Hf2Zr2O (P-3m1) by LDA => heat of formation -1.17 eV per atom
MnSnO₃ (R3̄), on the lattice of MgSnO3 by HSE06 => magnetic moment 1.00 Bohr magnetons per atom